Crystal, Case, Functional, Result
pre-reactive complex for the protonolysis reaction Ti(CH3)Cl3 + HCOOH → Ti(HCOO)(CH3)Cl2 + HCl in the gas phase, singlet state, ωB97X-D3(BJ), Ti-Cl distance (bond that the reaction breaks) 2.29 Å; Ti-Cl Mayer bond order (bond that the reaction breaks) 0.87; H-O distance (bond that the reaction breaks) 0.99 Å; H-O Mayer bond order (bond that the reaction breaks) 0.87; Ti-O distance (bond that the reaction forms) 2.21 Å; Ti-O Mayer bond order (bond that the reaction forms) 0.28
reactant complex of the gas-phase ligand exchange Ti(N(CH3)2)2Cl2 + BH3 → TiH(N(CH3)2)2Cl + BH2Cl, singlet state, ωB97X-D3(BJ), Ti-Cl distance (bond that the reaction breaks) 2.31 Å; Ti-Cl Mayer bond order (bond that the reaction breaks) 0.79; B-H distance (bond that the reaction breaks) 1.21 Å; B-H Mayer bond order (bond that the reaction breaks) 0.93; Ti-H distance (bond that the reaction forms) 3.26 Å; Ti-H Mayer bond order (bond that the reaction forms) 0.00
pre-reactive complex for gas-phase ligand exchange between TiH2Cl2 and BH3 to form TiH3Cl and BH2Cl, singlet state, ωB97X-D3(BJ), Ti-Cl distance (bond that the reaction breaks) 2.18 Å; Ti-Cl Mayer bond order (bond that the reaction breaks) 1.17; B-H distance (bond that the reaction breaks) 1.28 Å; B-H Mayer bond order (bond that the reaction breaks) 0.63; Ti-H distance (bond that the reaction forms) 1.88 Å; Ti-H Mayer bond order (bond that the reaction forms) 0.34
gas-phase ligand-exchange reaction Ti(CH3)Cl3 + Al(C2H5)3 → Ti(C2H5)(CH3)Cl2 + Al(C2H5)2Cl, -, ωB97X-D3(BJ), Ti-Cl distance (reacting bond in the first reactant) 2.17 Å; Ti-Cl Mayer bond order (reacting bond in the first reactant) 1.15; Hirshfeld charge on the Ti in the first reactant 0.45 e; Al-C distance (reacting bond in the second reactant) 1.96 Å; Al-C Mayer bond order (reacting bond in the second reactant) 1.03; Hirshfeld charge on the Al in the second reactant 0.57 e